First-principles data

crystal & space group & system & theory & result \\
\hline
Cs₃Ca₂InCl₉ & P-3m1, no. 164 & - & HSE06 hybrid DFT & highest In on-site moment magnitude within atom-centered spheres 0.34 μB \\
Cr₂Te₂Se & R-3m, no. 166 & - & r2SCAN+rVV10 & Cr-site μ_spin magnitude (incl. SOC) 3.17 μB; Te-site μ_spin magnitude (incl. SOC) 0.22 μB \\
Zr2Cu2Si2AsP & P4mm & - & r2SCAN meta-GGA & CIELAB lightness L* 75; a* -2; CIE b* 3; CIELAB chroma C* 4 \\
MgPd3 & P63/mmc & - & r2SCAN meta-GGA & product of resistivity and electron mean free path along the least favourable axis 10.4 ×10⁻¹⁶ Ω m²; spin polarization P of the electric current 5 % \\
Ca3SbAs & Cmce & - & r2SCAN+rVV10 & electron effective mass along a 0.15 m₀; effective mass of electrons along the crystallographic c axis 0.27 m₀; electron effective mass along [010] 0.33 m₀ \\
Mg₅In₂ & Ibam, no. 72 & - & r2SCAN meta-GGA & imaginary part of the interband dielectric function at 3 eV 8.4; imaginary part of the interband dielectric function at 5 eV 1.4 \\
Rh₂IrZn₅ & I4/mmm, no. 139 & - & r2SCAN meta-GGA & Drude plasma energy ħΩ_p 4.66 eV; √⟨v_F²⟩ 6.13 ×10⁵ m/s; ρ·λ 14.6 ×10⁻¹⁶ Ω m²; ω_p,min 4.17 eV; ω_p,max 5.52 eV; ρλ product along the best axis 11.2 ×10⁻¹⁶ Ω m² \\
Ba₂Am(BO₃)₂ & C2/m, no. 12 & - & HSE06 hybrid DFT & calculated direct band gap 0.60 eV \\
KMnPO₃F₃ & P2₁/c, no. 14 & - & r2SCAN+U & m_e* (19° from c*) 4.7 m₀; m_e* (19° from [100]) 45 m₀ \\
NaAlTa(PO₄)₃ & R3c, no. 161 & - & r2SCAN meta-GGA & absolute value of the nuclear quadrupole coupling constant of aluminum 0.219 MHz; highest Al NQR frequency 0.066 MHz; EFG V_zz (Ta) 0.68 ×10²¹ V/m²; asymmetry parameter η of the Ta EFG tensor 0.00; absolute value of the nuclear quadrupole coupling constant of tantalum 52.2 MHz; highest Ta NQR frequency 11.2 MHz \\
Y₃Fe₆Al₂ & Im-3m, no. 229 & - & r2SCAN meta-GGA & Drude plasma energy ħΩ_p 2.01 eV; √⟨v_F²⟩ 2.06 ×10⁵ m/s; ρ·λ 33.0 ×10⁻¹⁶ Ω m²; spin polarization P of the electric current 56 % \\
AlSn₄S₆ & Cc, no. 9 & - & r2SCAN+rVV10 & shortest Al–S distance 2.25 Å; shortest Sn–S distance 2.48 Å \\
WFe₄Ni & F-43m, no. 216 & - & r2SCAN meta-GGA & imaginary part of the interband dielectric function at 0.5 eV 61; imaginary part of the interband dielectric function at 0.75 eV 80; imaginary part of the interband dielectric function at 1 eV 64; imaginary part of the interband dielectric function at 1.25 eV 45; imaginary part of the interband dielectric function at 1.5 eV 36; imaginary part of the interband dielectric function at 2 eV 28 \\
KTlReCl₆ & P-31c, no. 163 & - & HSE06 hybrid DFT & calculated bandgap energy 2.96 eV \\
LaRhBi₂ & I4/mmm, no. 139 & - & r2SCAN+rVV10 & electron occupation of the 5d subshell per lanthanum atom 2.1; electron occupation of the 4f subshell per lanthanum atom 0.2; centre of gravity of the occupied La 4f states with respect to the Fermi energy -1.70 eV; electron occupation of the 4d subshell per rhodium atom 8.4; centre of gravity of the occupied Rh 4d states with respect to the Fermi energy -2.53 eV; electron occupation of the 6s subshell per bismuth atom 1.7 \\
Zr₂Pd₂Bi & P4/mbm, no. 127 & - & r2SCAN meta-GGA & CIELAB lightness L* 80; a* -3; CIE b* -1; CIELAB chroma C* 3 \\
AcPtAl₄Si₂ & P4/mmm, no. 123 & - & r2SCAN meta-GGA & closest Si–Si contact distance 2.36 Å; shortest Pt–Al distance 2.56 Å; shortest Ac–Si distance 3.31 Å \\
MnSn₅Br₁₂ & C2/m, no. 12 & - & r2SCAN+U+rVV10 & μ_Mn 4.58 μB \\
Rb5OBr & C2/c & - & r2SCAN+rVV10 & heat of formation -0.98 eV per atom \\
Hf₆Rh₅Ir & Immm, no. 71 & recoil-free γ-ray resonance absorption by iridium-193 & r2SCAN meta-GGA & iridium isomer shift referenced to metallic iridium 2.40 mm/s \\
Nb₁₂Bi₃Sb & Pmmm, no. 47 & - & r2SCAN meta-GGA & volume-normalized absorption cross section of a small nanosphere in water (400–700 nm) 9.8 μm²/μm³; volume-normalized absorption cross section of a small nanosphere in water (700–1350 nm) 3.6 μm²/μm³ \\
Cs₅BiMo₄O₁₆ & C2/c, no. 15 & - & r2SCAN meta-GGA & mean atomic volume 20.2 Å3/atom \\
La₂YGa & Cmcm, no. 63 & - & r2SCAN meta-GGA & Drude plasma energy ħΩ_p 2.38 eV; √⟨v_F²⟩ 2.78 ×10⁵ m/s; ρ·λ 26.2 ×10⁻¹⁶ Ω m²; ω_p,min 1.77 eV; ω_p,max 2.75 eV; ρλ product along the best axis 20.6 ×10⁻¹⁶ Ω m² \\
NbPd₅Al & P4/mmm, no. 123 & - & r2SCAN meta-GGA & logarithmic derivative of the magnetic moment with respect to volume 4.56; bulk modulus 177 GPa \\